Computed values

At the HSE06 level, At2CY2 (No. 166) shows a calculated minimum direct band gap of 1.53 eV.